Simulation summary

Formula & Case & Theory & Remark & Result \\
\hline
gaseous Li(Me-amd)⁺ & doublet, cation of: (N,N'-dimethylacetamidinato)lithium & ωB97X-D3(BJ) & - & Hirshfeld partial charge on lithium 0.61 e; Hirshfeld charge on the N,N'-dimethylacetamidinato ligand 0.38 e; Hirshfeld spin population ρ_spin(Li) 0.01; Hirshfeld spin population on the N,N'-dimethylacetamidinato ligand 0.99 \\
gaseous LiH⁻ & doublet, anion of: lithium hydride & ωB97X-D3(BJ) & more diffuse functions might bind the anion more & Hirshfeld partial charge on lithium -0.54 e; Hirshfeld partial charge on hydrogen -0.46 e; Hirshfeld spin population ρ_spin(Li) 0.97; Hirshfeld spin population ρ_spin(H) 0.02 \\
gaseous LiBr & name: lithium bromide & ωB97X-D3(BJ) & - & Hirshfeld partial charge on lithium 0.55 e; Hirshfeld partial charge on bromine -0.55 e \\